DFT results

formula; symmetry; method; formation energy from the elements [eV/atom]
Zr₂TaB₆; P6/mmm; MS1; -0.87
antiperovskite Er₃InN; -; r2SCAN; -1.21